We ran LDA on trigonal SeSn in P3m1 and found that its N(E) within ~0.2 eV of E_F is 0.076 states/eV per atom.
When YAu2Si2 in I4/mmm (+4.5% shear strain between [110] and [001]) is calculated with GGA-PBEsol, the N(E) within ~0.2 eV of E_F is 0.236 states/eV per atom, the strain energy E_s is 7.474 meV per atom and the shear stress is 2.945 GPa.
We ran r²SCAN+rVV10 on L12 MnPt3 in Pm-3m (-0.8% biaxial strain in the (110) plane) and found that its N(E) within ~0.2 eV of E_F is 0.700 states/eV per atom, its Fermi velocity averaged over the Fermi surface is 4.785 10⁵ m/s, its near-E_F spin polarization is 21.94 % and its maximum local spin moment is 4.027 μB. When unstrained MnPt3 (Cu3Au type, Pm-3m) is measured, the ordered moment is 3.64 μB (for Mn, ordered state).
We ran GGA-PBEsol on monoclinic Ge3NiSe2Te2 in Cm and found that its N(E) within ~0.2 eV of E_F is 0.514 states/eV per atom.
We ran r²SCAN on ZnNi2AuN in P4/mmm (on the lattice of MgNi2AuN) and found that its N(E) within ~0.2 eV of E_F is 0.594 states/eV per atom, its maximum local spin moment is 0.000 μB, its Drude ħω_p (rms average over x, y and z) is 3.444 eV, its basal-plane Drude plasma energy ħω_p is 3.192 eV, its Drude plasma energy ħω_p along the c axis is 3.901 eV and its orientationally averaged ρλ figure of merit is 13.14 10⁻¹⁶ Ω m².
When TiNb2Mn3 in P4/mmm (-0.5% uniaxial strain along [100]) is calculated with r²SCAN+rVV10, the N(E) within ~0.2 eV of E_F is 0.526 states/eV per atom, the near-E_F spin polarization is -47.15 % and the maximum local spin moment is 0.502 μB.
When rhombohedral Hg2Li2PSb in R3m (-0.5% uniaxial strain parallel to [1-100]) is calculated with GGA-PBEsol, the N(E) within ~0.2 eV of E_F is 0.097 states/eV per atom, the strain energy E_s is 0.091 meV per atom and the uniaxial stress σ (positive in tension) is -0.267 GPa.
We ran mBEEF on hexagonal BCr2In in P63/mmc and found that its N(E) within ~0.2 eV of E_F is 0.469 states/eV per atom, its near-E_F spin polarization is 23.84 % and its maximum local spin moment is 1.572 μB.